Simulation summary

Within rVV10, triclinic C18H16N2O4 in P-1, no. 2 is found to have a lowest zone-center optical phonon frequency (negative if imaginary) of 60.91 cm^-1. monoclinic Mo6NbTa2 in C2/m, no. 12 was studied in PET-OMat-S (machine-learned potential), where its lowest zone-center optical phonon frequency (negative if imaginary) equals 129.3 cm^-1. rhombohedral Al3In2BN6 in R3, no. 146 was studied in PET-OMat-S (machine-learned potential), where its lowest zone-center optical phonon frequency (negative if imaginary) equals 100.1 cm^-1. tetragonal ZnRu2W in P4/mmm, no. 123 was studied in PBEsol, where its lowest zone-center optical phonon frequency (negative if imaginary) equals 112.7 cm^-1.